Simulation summary

- YScSn (P4/nmm), neutral Sn-on-Sc antisite, 24-atom cell: r2SCAN meta-GGA average DOS within approximately ±0.4 eV of the Fermi level 0.845 states/eV per atom
- monoclinic Ti3Nb2C4 (#12), nitrogen incorporated on the carbon sublattice (next to 1 Nb and 5 Ti), substituted fraction x = 1/12: r2SCAN+rVV10 average DOS within approximately ±0.4 eV of the Fermi level 0.346 states/eV per atom
- SrIr2B2 (Fddd), C substituting for B, 1 in 12: rev-vdW-DF2 average DOS within approximately ±0.4 eV of the Fermi level 0.214 states/eV per atom
- tetragonal Mn4CuAl5 (#123): N12 average DOS within approximately ±0.4 eV of the Fermi level 0.571 states/eV per atom, spin polarisation in the vicinity of the Fermi level -29.01 %, largest on-site spin moment 2.244 μ_B
- orthorhombic Mo5RuPtAl (#25), nickel incorporated on the platinum sublattice, substituted fraction x = 1/4: r2SCAN meta-GGA average DOS within approximately ±0.4 eV of the Fermi level 0.597 states/eV per atom
- trigonal Ga5AlN3As3 (#157), tin incorporated on the arsenic sublattice (next to 1 Al and 3 Ga), substituted fraction x = 1/9: HSE06 hybrid DFT average DOS within approximately ±0.4 eV of the Fermi level 0.121 states/eV per atom
- Mo3Cr (P4/mmm): r2SCAN+SOC average DOS within approximately ±0.4 eV of the Fermi level 0.649 states/eV per atom
- hexagonal La6CoZn2 (#189), gallium incorporated on the zinc sublattice, substituted fraction x = 1/6: HSE12s average DOS within approximately ±0.4 eV of the Fermi level 1.030 states/eV per atom
- tetragonal nickel aluminate (#141), scandium incorporated on the nickel sublattice, substituted fraction x = 1/4: DFT (PBEsol) average DOS within approximately ±0.4 eV of the Fermi level 0.311 states/eV per atom, spin polarisation in the vicinity of the Fermi level -99.71 %, total spin magnetic moment of the cell 5 μ_B, largest on-site spin moment 1.398 μ_B
- tetragonal Ta2Ir2Au (#127), neutral gold vacancy, calculated in a cell of 30 atoms: TASK average DOS within approximately ±0.4 eV of the Fermi level 0.503 states/eV per atom
- cubic Pd3In (#221): MS1 average DOS within approximately ±0.4 eV of the Fermi level 0.739 states/eV per atom
- tetragonal MnFe2Ni3 (#129): HSE06 hybrid DFT average DOS within approximately ±0.4 eV of the Fermi level 0.424 states/eV per atom, spin polarisation in the vicinity of the Fermi level -53.79 %, largest on-site spin moment 3.728 μ_B